r2SCAN+rVV10 predicts that the (100) surface plane of antiperovskite OPbSr₃ (top layer SrPb, then Sr₂O) has a work function Φ of 3.3 eV.
r2SCAN gives the (100) surface plane of CoP₃Si₃ (space group P2₁) (top layer P, then 2 Si) a work function Φ of 5.2 eV.
r2SCAN predicts that the (0001) surface plane of Ni₅P₂ (space group P6₃cm) (top layer 3 Ni, then 2 Ni) has a work function Φ of 4.7 eV.
r2SCAN predicts that the (0001) surface plane of IrSb₂Sc₆ (space group P-62m) (top layer Sc₃Ir, then Sc₃Sb₂) has a work function Φ of 3.3 eV.
r2SCAN gives the (010) surface plane of BiCa₂O₆Pt (space group P2₁/c) (top layer O, then O and CaO) a work function Φ of 5.4 eV.
r2SCAN gives the (011) surface plane of Fe₆Ga₆Y (space group Immm) (top layer half a layer of Fe, then 2 Ga) a work function Φ of 4.2 eV.
r2SCAN predicts that the (10-10) surface plane of ordered Hf₀.₅Zr₀.₅Zn₃ (space group P-6m2) (top layer 2 Zn, then Zn and Zr) has a work function Φ of 4.4 eV.
r2SCAN predicts that the (101) surface plane of SrZn₁₁ (space group I4₁/amd) (top layer half a layer of Zn, then 2 Zn) has a work function Φ of 3.7 eV.